crystal & space group & case & functional & remark & result \\
\hline
Cl + Ar system (two neutral atoms in free space) & - & lowest-lying state found, measured from the free-atom dissociation limit & scalar-relativistic MP2 & not checked against measurements & interaction energy (3 Å apart) 0.009 eV \\
breakup of the free Ir(NH$_2$)$_3$⁻ ion into separated Ir(NH$_2$)$_2$ and NH$_2$⁻ fragments & - & - & ωB97M-V//ωB97X-D3(BJ) & not checked against measurements; includes a large, rough spin-orbit shift & dissociation energy at 0 K 2.65 eV \\
CuAl2 & I4/mcm & Br trapped at a vacancy of Cu, Br next to 6 Al and 2 Cu, one Al atom moved from its own site to a site of Cu & r2SCAN & not checked against measurements; the small cell strains the interstitial, raising its energy & binding energy of interstitial Br to the vacancy (positive if they attract, without zero-point energy) 1.18 eV; binding energy of interstitial Br to the vacancy (positive if they attract, with zero-point energy) 1.18 eV \\
wurtzite GaN with Zn on 4.17% of the cation sites and O on 4.17% of the anion sites & - & stress-free, one quasi-random Ga46Zn2N46O2 cell, single domain & PBEsol & not checked against measurements & piezoelectric constant e33 0.76 C/m²; piezoelectric constant e31 -0.42 C/m²; piezoelectric constant e15 -0.29 C/m²; piezoelectric constant e31,f of a clamped film -0.61 C/m² \\
Ge(111) with one Cl on each top Ge atom & - & etch step (*Ge)3GeCl + HCl(g) → (*Ge)2GeCl2 + *GeH (HCl breaking the Ge-Ge back bond), in-plane supercell area: 1.25 nm2 & transition-state theory on HSE06-D3(BJ)//r²SCAN+rVV10 & r2SCAN+rVV10 missed its lab check on barriers & log10 of the rate of crossing the barrier in s⁻¹ (from the gas at 1 Torr, per free site, 25 °C) -39.3; log10 of the rate of crossing the barrier in s⁻¹ (from the gas at 1 Torr, per free site, 250 °C) -21.4; log10 of the rate of crossing the barrier in s⁻¹ (from the gas at 1 Torr, per free site, 600 °C) -11.7; log10 of the rate constant of crossing the barrier in s⁻¹ (from the adsorbed state, 25 °C) -33.1; log10 of the rate constant of crossing the barrier in s⁻¹ (from the adsorbed state, 250 °C) -14.4 \\
the C49 ZrSi2(001) / 2.4 O atoms per nm² / C49 ZrSi2(001) junction & - & listed from the bottom up, close-packed rows parallel & LAK + Landauer transport & the same calculation in r2SCAN missed its lab check on sharp joins of pure metals; an idealized interface; may not be converged & specific resistance 1.04 fΩ m²; mean electron reflection probability 27.9 %; Landauer conductance per area 0.2680 ×10¹⁵ S/m² \\
gaseous BeF2 & - & name: beryllium difluoride & ωB97M-V without VV10//ωB97X-D3(BJ) & not checked against measurements & mean static electronic polarizability 2.06 Å³ \\
cyclo[CCCHCHCH]* → CHCHCHCC* on Al-terminated RuAl(100) & - & - & rev-vdW-DF2 & this method missed its lab check & activation barrier from the adsorbed reactant 1.80 eV \\
gaseous cyclo[CH(SiI3)CHCHCHCH] & - & 10 Pa in 100 Pa of N2 & unimolecular rate theory on PBE0-D3(BJ) & the same calculation in ωB97M-V missed its lab check on main-group rates; faster routes may be missing & log10 of an upper bound on the total one-step unimolecular decomposition rate in s⁻¹ (100 °C) -17.4; log10 of an upper bound on the total one-step unimolecular decomposition rate in s⁻¹ (200 °C) -9.4; log10 of an upper bound on the total one-step unimolecular decomposition rate in s⁻¹ (300 °C) -4.2; log10 of an upper bound on the total one-step unimolecular decomposition rate in s⁻¹ (400 °C) -0.6; temperature at which an upper bound on the total one-step unimolecular decomposition rate reaches 0.01 s⁻¹ 360 °C \\
amorphous oxide with a metal composition of In:Ga:Zn = 5:1:6 & - & In atom (with a share of the trapped electrons; neighbours O at 2.18, 2.22, 2.24 and 2.34 Å; nearest metal Zn at 2.73 Å; 2.71 Å from the defect) at interstitial H (charge -1; as a hydroxyl; nearest metals Zn at 2.3 Å, Zn at 2.4 Å, In at 2.7 Å, In at 2.7 Å and In at 3.1 Å) & r2SCAN & such values missed their lab check, which had only other elements; a learned potential made the glass; metals trap two of the electrons, and in HSE06 such forms are almost never as stable as charge +1; includes a lasting rearrangement of the glass; the sign means little, as η is near 1 & quadrupole coupling C_Q of ¹¹⁵In 308 MHz; field-gradient asymmetry η 0.93 \\
reactant-side complex (gas-phase oxidative addition, Ru(C$_6$H$_6$) + H$_2$O → RuH(C$_6$H$_6$)(OH)) & - & spin triplet & r²SCAN-D4//ωB97X-D3(BJ) (ωB97X-V for some structures) & not checked against measurements & enthalpy at 298 K relative to the separated reactants -61.4 kJ/mol \\
TS1 for cleavage of the Si–N bond of Si(NH$_2$)$_3$–NHSiH$_3$ (silicon nitride cluster model) by aqueous HCl & - & 3 further explicit waters, etchant at 1 mol/L, its parts already together, associative path; at this point: Si-Cl forms & B3LYP-D4/C-PCM & - & Si-N distance (bond to the leaving group) 1.899 Å; magnitude of the imaginary frequency 102 cm-1; Si-Cl distance (forming bond) 2.746 Å; angle between the forming bond and the bond to the leaving group 179 degrees \\
the gas-phase reaction Ru(CO)3(tBu-dad) → Ru(CO)3 + tBu-dad & - & tBu-dad: 1,4-di-tert-butyl-1,4-diazabutadiene & a collision-limit estimate on ωB97M-V//PBE0-D3(BJ) & not checked against measurements; unsure, as CCSD(T) disagrees & log10 of an upper bound on the high-pressure rate constant in s⁻¹ (200 °C) -4.7; log10 of an upper bound on the high-pressure rate constant in s⁻¹ (300 °C) -0.2; log10 of an upper bound on the high-pressure rate constant in s⁻¹ (400 °C) 3.0 \\
clean Cu(111) & - & band of the skeletal bend at CH bonded to two C (mixed with the skeletal bend at CH bonded to two C and Cu; skeletal bend at C bonded to two C and N; the highest in wavenumber of 5 such; one mode per cell) at the reacting site after the step aniline → NHPh* + H* (aniline dissociates at a bond to H), slab model with a cell area of 0.9 nm² & PBEsol & not checked against measurements; the product may have lower forms & infrared intensity (per cell, field normal to the surface) 0.1 km/mol \\
amorphous H$_{12}$Si$_{108}$ (a-Si:H, 10 at.% H) & - & reaction Si-H + H2 → Si-H + H2 of one molecule with one Si-H bond, on average for 3 bonds taken as representative & r²SCAN+rVV10 & barely checked against measurements; a learned potential made the glass; some cells of the glass have a lower form; probably about 0.2 eV too low, to judge by coupled cluster on molecules & transition-state energy (relative to the free gas and the empty glass) 2.45 eV \\
substitutional N at the O site in a-InGaZnO with In:Ga:Zn = 2:2:1 & - & O site, originally CN = 3 with r(O–Ga) = 1.82, 1.86 Å and r(O–Zn) = 1.95 Å & HSE06 & a learned potential made the glass; not checked against measurements, and a related check on crystals missed; a single hole may be bound too weakly; one site in one model & transition level below conduction band (+1/0) 0.95 eV; transition level below conduction band (0/-1) 0.11 eV; transition level above valence band (+1/0) 1.52 eV; transition level above valence band (0/-1) 2.36 eV \\
gas-phase reaction Al(CH2tBu)Cl2 → AlCl2 + CH2tBu & - & - & ωB97M-V//PBE0-D3(BJ) & not checked against measurements & bond dissociation enthalpy at 298 K 346.3 kJ/mol; Gibbs energy of reaction at 298 K and 1 bar 290 kJ/mol; Gibbs energy of reaction at 500 K and 1 bar 250 kJ/mol; Gibbs energy of reaction at 700 K and 1 bar 209 kJ/mol \\
SiHF* → SiF* + H* on the Mo/Si-terminated (110) surface of tetragonal MoSi$_2$ & - & - & rev-vdW-DF2 & not checked against measurements & reaction energy (each species adsorbed separately) 0.12 eV \\
FeSi$_2$ & P4/mmm & random distribution of Fe on the Si sublattice, 9% of Si sites or 6.2 defects per 100 total sites, initial magnetic moments parallel & PBEsol & - & rough share of the projected density of states at the Fermi level (on Fe) 94 %; rough share of the projected density of states at the Fermi level (on Si) 6 % \\
Si & Fd$\bar{3}$m & [111] tensile deformation with full transverse and shear relaxation & r2SCAN & - & volume change (at 1% tensile strain) 0.7 %; volume change (at 2.5% tensile strain) 1.7 %; volume change (at 5% tensile strain) 3.4 %; volume change (at 7.5% tensile strain) 5.3 %; volume change (at 10% tensile strain) 7.3 %; volume change (at 12.5% tensile strain) 9.4 % \\
intermediate of the gas-phase ligand exchange Cu(P(CH3)3)Cp + AlH3 → CuH(P(CH3)3) + AlH2Cp & - & spin multiplicity 1, containing both the breaking and the forming bonds & ωB97X-D3(BJ) & - & Cu-C distance (bond that the reaction breaks) 2.22 Å; Cu-C Mayer bond order (bond that the reaction breaks) 0.64; Al-H distance (bond that the reaction breaks) 1.69 Å; Al-H Mayer bond order (bond that the reaction breaks) 0.59; Cu-H distance (bond that the reaction forms) 1.66 Å; Cu-H Mayer bond order (bond that the reaction forms) 0.42 \\
the gas-phase dissociative ionization e⁻ + GeHMeCl2 → GeMeCl2⁺ + H + 2 e⁻ & - & - & ωB97M-V//ωB97X-D3(BJ) & not checked against measurements & thermochemical threshold energy at 0 K 11.04 eV \\
Sc + Os system (two neutral atoms in free space) & - & energy: CM frame, scattering: classical, potential: repulsive part, state: lowest found & scalar-relativistic r²SCAN & not checked against measurements & momentum-transfer cross section (at 100 eV) 3.95 Å²; momentum-transfer cross section (at 300 eV) 2.61 Å²; momentum-transfer cross section (at 1000 eV) 1.50 Å²; momentum-transfer cross section (at 3000 eV) 0.799 Å² \\
amorphous TiO$_2$ film surface with an areal OH density of 4.1/nm² & - & MoCl5 adsorbed on a full inhibitor layer of 3-hexyne (bound by hexyne + H* → C6H11*; 2.7 per nm²), less one molecule per cell,, 1.46 nm² periodic slab model & transition-state theory on r²SCAN+rVV10 & not checked against measurements; one patch of a glass that a learned potential made; with estimated vibrations & Arrhenius activation energy of molecular desorption (400 °C) 1.44 eV; log10 of the prefactor of molecular desorption in s⁻¹ (400 °C) 17.1; log10 of the rate constant of molecular desorption in s⁻¹ (250 °C) 3.1; log10 of the rate constant of molecular desorption in s⁻¹ (400 °C) 6.3; log10 of the rate constant of molecular desorption in s⁻¹ (550 °C) 8.2 \\
gaseous GeH3Et & - & name: ethylgermane & B2GP-PLYP-D3(BJ)//ωB97X-D3(BJ) & not checked against measurements & vertical ionization energy 10.52 eV; adiabatic ionization energy 9.38 eV \\
amorphous oxide with a metal composition of In:Ga:Zn = 3:1:2 & - & O atom (neighbours Ga at 1.83 Å (which has 4 O), Ga at 2.02 Å (4 O), Zn at 2.12 Å (4 O), In at 2.14 Å (5 O); 1.69 Å from the defect) at an O vacancy (charge +2; the missing O was bonded to 1 In, 1 Ga and 2 Zn; nearest metals Ga at 1.9 Å, In at 2.4 Å, Zn at 2.4 Å, Zn at 2.9 Å and Zn at 3.0 Å) & HSE06 ΔSCF on r²SCAN geometries & not checked against measurements; a learned potential made the glass; includes a lasting rearrangement of the glass; without the cell's charged background, about 0.2 eV higher per unit of positive charge & core-level O 1s binding-energy shift (relative to its element's mean in the defect-free film) 0.86 eV \\
one Rh atom on free-standing graphene with a four-atom hole (one C and its three neighbours) whose 6 rim atoms each carry one H & - & - & rev-vdW-DF2 on r²SCAN+rVV10 geometries & not checked against measurements; leaving the opening costs more & barrier to pass through the sheet from where it lands 0.41 eV \\
HfCp(NMe2)3 adsorbed on α-quartz SiO2(0001) with 9.7 geminal silanols per nm² & - & associative (non-dissociative) adsorption at 0.70 nm⁻² & r²SCAN+rVV10 & at best metastable, as a reacted form is lower in r2SCAN+rVV10 & net Bader charge on the adsorbate 0.08 e; vacuum level shift on adsorption -0.53 eV \\
monoclinic HfO$_2$ & - & complex of interstitial hydrogen and an oxygen interstitial, global-minimum configuration found for each charge state & r2SCAN & not checked against measurements & lowest principal value of the elastic dipole (positive if it expands the crystal) (charge -1, Fermi level at the valence band top) 3.8 eV; middle principal value of the elastic dipole (positive if it expands the crystal) (charge -1, Fermi level at the valence band top) 6.5 eV; highest principal value of the elastic dipole (positive if it expands the crystal) (charge -1, Fermi level at the valence band top) 11.3 eV \\
clean Si-Co-Si trilayer-terminated CoSi$_2$(111) & - & C atom (bonded to 3 H and Si; one of 2 alike) of intact adsorbed SiMe2(NMe2)2, areal coverage of 0.91 per square nanometer & PBEsol ΔSCF on r²SCAN+rVV10 geometries & not checked against measurements; the hole is probably overscreened in this small cell & core-level C 1s binding-energy shift (relative to C bonded to 3 H and Si in gaseous SiMe2(NMe2)2, after adding the adsorbate-free surface's work function) 0.52 eV \\
an adatom of S on free-standing monolayer 1T-PtS2 & - & - & r²SCAN+rVV10 & depends on the cell's size; not checked against measurements & binding energy of the free neutral atom to the sheet (positive if bound) 2.42 eV \\
amorphous oxide with a metal composition of In:Ga:Zn = 1:3:6 & - & Zn atom (neighbours O at 1.97, 2.03, 2.07, 2.13 and 2.14 Å; nearest metal Ga at 2.79 Å; 3.32 Å from the defect) at interstitial H (charge 0; as H on metal; nearest metals Zn at 1.8 Å, Zn at 2.4 Å, Ga at 2.7 Å, Ga at 2.8 Å and In at 3.3 Å) & r2SCAN & a learned potential made the glass; the structure isn't a minimum in HSE06; this form is never the stable one in HSE06 & net s spin on the atom (in its PAW sphere) -0.001 electrons; net p spin on the atom (in its PAW sphere) 0.000 electrons; net d spin on the atom (in its PAW sphere) 0.001 electrons \\